DFT results

Crystal & Space group & Theory & Calculated VBM–CBM gap [eV] \\
\hline
Ba2AuBi & Fm-3m, cubic & HSE06 & 0.8 \\